Computed values

Q: What does GGA-PBEsol give for a B31 MnP(0 0 1) slab (thickness t = 11.7 Å) (remark: doubtful: it includes the strain energy of another functional's geometry)?
A: The surface energy is 2.38 J/m².

Q: What does r²SCAN give for a monoclinic MoAs2(1 0 0) slab (C2/m) (thickness t = 15.8 Å)?
A: The surface energy is 1.18 J/m².